First-principles data

alpha-Al2O3 (R-3c), technetium-for-aluminum substitution (Tc(Al)), 0 charge state, S = 1, near-C1 symmetry by PBEsol on HSE06 geometries => total net spin on aluminum atoms 0.04 electrons, total net spin on oxygen atoms 0.40 electrons, total net spin on technetium atoms 1.55 electrons
wurtzite AlN (P63mc), Y on Al's site next to Zr on Al's site, charge -1, spin 1, about Cs symmetry by PBEsol on HSE06 geometries (remark: sensitive to the k-mesh) => total net spin on aluminum atoms 0.35 electrons, total net spin on nitrogen atoms 0.49 electrons, total net spin on yttrium atoms 0.33 electrons, total net spin on zirconium atoms 0.82 electrons